scalar-relativistic ωB97M-V predicts that a pair of neutral Rb and Os atoms in vacuum (zero of energy at infinitely separated atoms, lowest electronic state obtained) (remark: not checked against measurements; lacks spin-orbit coupling, which matters here) has an interaction energy ΔE_int at 1.1 Å of 144.6 eV, an interaction energy ΔE_int at 1.2 Å of 92.25 eV, an interaction energy ΔE_int at 1.3 Å of 59.43 eV, an interaction energy ΔE_int at 1.4 Å of 38.47 eV, an interaction energy ΔE_int at 1.5 Å of 24.66 eV and an interaction energy ΔE_int at 1.6 Å of 15.55 eV.

scalar-relativistic CCSD(T) gives a pair of neutral O and Ru atoms in vacuum (zero of energy at infinitely separated atoms, lowest electronic state obtained) (remark: not checked against measurements) an interaction energy ΔE_int at 0.7 Å of 207.3 eV, an interaction energy ΔE_int at 0.8 Å of 112.1 eV, an interaction energy ΔE_int at 0.9 Å of 60.95 eV, an interaction energy ΔE_int at 1 Å of 32.49 eV, an interaction energy ΔE_int at 1.1 Å of 16.07 eV and an interaction energy ΔE_int at 1.2 Å of 6.423 eV.

scalar-relativistic ωB97M-V gives a pair of neutral Al and Cd atoms in vacuum (zero of energy at infinitely separated atoms, lowest electronic state obtained) (remark: not checked against measurements) an interaction energy ΔE_int at 0.5 Å of 1180.9 eV, an interaction energy ΔE_int at 0.6 Å of 677.8 eV, an interaction energy ΔE_int at 0.7 Å of 417.2 eV, an interaction energy ΔE_int at 0.8 Å of 268.4 eV, an interaction energy ΔE_int at 0.9 Å of 168.9 eV and an interaction energy ΔE_int at 1 Å of 105.7 eV.

scalar-relativistic LDA predicts that a pair of neutral Cl and Sn atoms in vacuum (zero of energy at infinitely separated atoms, lowest electronic state obtained) (remark: not checked against measurements) has an interaction energy ΔE_int at 0.6 Å of 904.6 eV, an interaction energy ΔE_int at 0.7 Å of 536.4 eV, an interaction energy ΔE_int at 0.8 Å of 323.7 eV, an interaction energy ΔE_int at 0.9 Å of 203.5 eV, an interaction energy ΔE_int at 1 Å of 132.7 eV and an interaction energy ΔE_int at 1.1 Å of 88.33 eV.

scalar-relativistic ωB97M-V gives a pair of neutral Al and Os atoms in vacuum (zero of energy at infinitely separated atoms, lowest electronic state obtained) (remark: not checked against measurements) an interaction energy ΔE_int at 0.25 Å of 9277.6 eV, an interaction energy ΔE_int at 0.3 Å of 5911.0 eV, an interaction energy ΔE_int at 0.35 Å of 3962.7 eV, an interaction energy ΔE_int at 0.4 Å of 2761.4 eV, an interaction energy ΔE_int at 0.45 Å of 1968.8 eV and an interaction energy ΔE_int at 0.5 Å of 1423.2 eV.

scalar-relativistic r2SCAN gives an isolated pair of neutral Tc and Os atoms (lowest electronic state found, relative to the separate atoms) (remark: not checked against measurements) an interaction energy ΔE_int at 0.35 Å of 10865.9 eV, an interaction energy ΔE_int at 0.4 Å of 7447.0 eV, an interaction energy ΔE_int at 0.45 Å of 5180.0 eV, an interaction energy ΔE_int at 0.5 Å of 3655.8 eV, an interaction energy ΔE_int at 0.6 Å of 1962.0 eV and an interaction energy ΔE_int at 0.7 Å of 1124.4 eV.

scalar-relativistic LDA gives a pair of neutral Na and Si atoms in vacuum (zero of energy at infinitely separated atoms, lowest electronic state obtained) (remark: not checked against measurements) an interaction energy ΔE_int at 0.35 Å of 1017.9 eV, an interaction energy ΔE_int at 0.4 Å of 734.6 eV, an interaction energy ΔE_int at 0.45 Å of 552.5 eV, an interaction energy ΔE_int at 0.5 Å of 431.9 eV, an interaction energy ΔE_int at 0.6 Å of 269.8 eV and an interaction energy ΔE_int at 0.7 Å of 156.5 eV.

scalar-relativistic PBE0 gives an isolated pair of neutral K and Pt atoms (lowest electronic state found, relative to the separate atoms) (remark: not checked against measurements; lacks spin-orbit coupling, which matters here) an interaction energy ΔE_int at 1 Å of 144.8 eV, an interaction energy ΔE_int at 1.1 Å of 91.14 eV, an interaction energy ΔE_int at 1.2 Å of 57.62 eV, an interaction energy ΔE_int at 1.3 Å of 36.11 eV, an interaction energy ΔE_int at 1.4 Å of 22.19 eV and an interaction energy ΔE_int at 1.5 Å of 13.23 eV.

scalar-relativistic r2SCAN gives a pair of neutral Fe and Pt atoms in vacuum (zero of energy at infinitely separated atoms, lowest electronic state obtained) (remark: not checked against measurements; lacks spin-orbit coupling, which matters here) an interaction energy ΔE_int at 1 Å of 144.5 eV, an interaction energy ΔE_int at 1.1 Å of 87.33 eV, an interaction energy ΔE_int at 1.2 Å of 52.97 eV, an interaction energy ΔE_int at 1.3 Å of 31.94 eV, an interaction energy ΔE_int at 1.4 Å of 18.48 eV and an interaction energy ΔE_int at 1.5 Å of 9.761 eV.

scalar-relativistic LDA gives a pair of neutral S and Bi atoms in vacuum (zero of energy at infinitely separated atoms, lowest electronic state obtained) (remark: not checked against measurements) an interaction energy ΔE_int at 0.7 Å of 654.5 eV, an interaction energy ΔE_int at 0.8 Å of 398.4 eV and an interaction energy ΔE_int at 0.9 Å of 249.5 eV.

scalar-relativistic LDA gives a pair of neutral Sc and Ti atoms in vacuum (zero of energy at infinitely separated atoms, lowest electronic state obtained) (remark: not checked against measurements) an interaction energy ΔE_int at 0.2 Å of 8834.1 eV, an interaction energy ΔE_int at 0.25 Å of 5551.4 eV, an interaction energy ΔE_int at 0.3 Å of 3635.9 eV, an interaction energy ΔE_int at 0.35 Å of 2457.8 eV, an interaction energy ΔE_int at 0.4 Å of 1709.6 eV and an interaction energy ΔE_int at 0.45 Å of 1228.9 eV.

scalar-relativistic PBE0 gives a pair of neutral As and In atoms in vacuum (zero of energy at infinitely separated atoms, lowest electronic state obtained) (remark: not checked against measurements) an interaction energy ΔE_int at 1.3 Å of 45.01 eV, an interaction energy ΔE_int at 1.4 Å of 28.93 eV, an interaction energy ΔE_int at 1.5 Å of 18.47 eV, an interaction energy ΔE_int at 1.6 Å of 11.55 eV, an interaction energy ΔE_int at 1.8 Å of 3.900 eV and an interaction energy ΔE_int at 2 Å of 0.679 eV.